{"formula": "HfSe3", "sg": "P21/m, monoclinic", "case": "Mg replacing Hf, 1 in every 8 substituted", "xc": "MACE-MPA-0 (machine-learned potential)", "remark": "doubtful: it includes the strain energy of another functional's geometry", "substitution energy E_sub [eV]": 2.47}
{"formula": "GaAlS3", "sg": "R32, rhombohedral", "case": "P replacing S (site 1 of 2), 1 in every 24 substituted", "xc": "DFT (PBEsol)", "substitution energy E_sub [eV]": 2.27}
{"formula": "Ag3GeS4", "sg": "Pmn21, orthorhombic", "case": "neutral S vacancy (site 2 of 3), relative to the pure elements, supercell of 32 atoms", "xc": "r2SCAN+D3(BJ)-ATM", "remark": "doubtful: it includes the strain energy of another functional's geometry", "energy of formation [eV]": 1.06}
{"formula": "Mg5PdZn2", "sg": "Fmmm, orthorhombic", "case": "Ag replacing Pd, 1 in every 4 substituted", "xc": "DFT (PBEsol)", "remark": "doubtful", "near-Fermi-level density of states (DOS, window half-width ≈ 0.4 eV) [states/eV per atom]": 0.311}
{"formula": "TiRuRhZn", "sg": "P4mm, tetragonal", "case": "(110) surface plane, 6.5 Å thick", "xc": "DFT (LDA)", "near-Fermi-level density of states (DOS, window half-width ≈ 0.2 eV) [states/eV per atom]": 0.766}
{"formula": "Cs4Na2Li2Te3Se", "sg": "Fmm2, orthorhombic", "xc": "PET-OMat-S+D3(BJ) (machine-learned potential)", "average volume per atom [Å3/atom]": 35.2}
{"formula": "Sr2MgIr3Sb4", "sg": "P-4m2, tetragonal", "xc": "DFT (r2SCAN)", "near-Fermi-level density of states (DOS, window half-width ≈ 0.4 eV) [states/eV per atom]": 0.480}
{"formula": "Ba2FeBiO6", "sg": "Fm-3m, cubic", "xc": "DFT (r2SCAN)", "remark": "not the ground state", "unit-cell parameter a [Å]": 8.286, "theoretical density [g cm⁻³]": 7.420, "average nearest-neighbor distance ⟨dNN⟩ [Å]": 2.140, "minimum distance between any two atoms [Å]": 1.899}
{"formula": "ordered Rb0.8K0.2F", "sg": "I4/mmm, tetragonal", "case": "(100) surface plane, 5.9 Å thick", "xc": "SevenNet-l3i5+D3(BJ) (machine-learned potential)", "surface energy γ [J/m2]": 0.54}
{"formula": "PtCu3", "sg": "I4/mmm, tetragonal", "case": "(100) surface plane, 3.7 Å thick", "xc": "WC", "remark": "doubtful: it includes the strain energy of another functional's geometry", "surface energy γ [J/m2]": 2.23}
{"formula": "ordered Si0.25Ge0.75C", "sg": "Cm, monoclinic", "xc": "HSEsol", "remark": "doubtful: it includes the strain energy of another functional's geometry", "mixing enthalpy with respect to P63mc SiC and P63mc GeC [meV/atom]": 8.476}
{"formula": "ZrCuGe", "sg": "I4/mmm, tetragonal", "case": "Si replacing Ge, 1 in every 10 substituted", "xc": "DFT (r2SCAN)", "unit-cell parameter a [Å]": 3.796, "unit cell dimension c [Å]": 13.53, "average bond length at the dopant site (9 nearest neighbors) [Å]": 2.631, "relative change in mean atomic volume [%]": -0.457}